First-principles data

We ran PBEsol on HSE06 geometries on a Si dangling bond (backed by two Ge and one O) with added Br (charge 0; 0.6 Å into the amorphous SiO2 from the Si0.75Ge0.25/SiO2 interface at the channel's lower face; nearest its centre are Br at 1.1 Å, Si at 1.1 Å and O at 2.2 Å) in a stack of HfO$_{2}$/SiO$_{2}$/strained-Si$_{0.75}$Ge$_{0.25}$(001) stack (Si in-plane lattice parameter) (remark: atoms' shifts narrowly missed their lab check; one small model of the interface; the alloy is an ordered stand-in) and found that its initial-state Si 2p XPS shift produced by the defect at a single atomic site 3.8 Å from its center is 0.01 eV, its initial-state Si 2p XPS shift produced by the defect at a single atomic site 3.9 Å from its center is 0.02 eV, its initial-state O 1s XPS shift produced by the defect at a single atomic site 3.9 Å from its center is -0.07 eV, its initial-state O 1s XPS shift produced by the defect at a single atomic site 4.0 Å from its center is -0.01 eV, its initial-state Si 2p XPS shift produced by the defect at a single atomic site 4.2 Å from its center is -0.06 eV and its initial-state O 1s XPS shift produced by the defect at a single atomic site 4.3 Å from its center is -0.04 eV.
When a Si dangling bond (backed by two Si and one Ge) (charge -1; 0.6 Å into the Si0.75Ge0.25 from the interface; nearest its centre are Si at 0.0 Å, Si at 2.4 Å and Si at 2.4 Å) in a stack of Si$_{0.75}$Ge$_{0.25}$(110) strained to Si, with nitrided SiO$_{2}$ on top is calculated with PBEsol on HSE06 geometries (remark: atoms' shifts narrowly missed their lab check; one small model of the interface), the change in Si 2p binding energy on introducing the defect (initial-state model, 2-atom average at 3.8 Å from the defect centre) is -0.36 eV, the change in Si 2p binding energy on introducing the defect (initial-state model, 3-atom average at 3.9 Å from the defect centre) is -0.32 eV, the change in O 1s binding energy on introducing the defect (initial-state model, 3-atom average at 4.0 Å from the defect centre) is -0.32 eV, the initial-state Si 2p XPS shift produced by the defect at a single atomic site 4.0 Å from its center is -0.36 eV and the initial-state Si 2p XPS shift produced by the defect at a single atomic site 4.2 Å from its center is -0.39 eV.